Calculated properties

Co3Rh [R-3m, #166] | MGGAC | mean density of states in a window of roughly ±0.4 eV centred on EF 0.786 states/eV per atom | spin polarisation in the vicinity of the Fermi level -60.37 % | largest on-site spin moment 2.138 μ_B
HfNb2Si2C5 [Cm], V substituting for Nb (site 1 of 2), 1 in 6 | HISS (remark: doubtful: the cell isn't fully relaxed) | mean density of states in a window of roughly ±0.4 eV centred on EF 0.224 states/eV per atom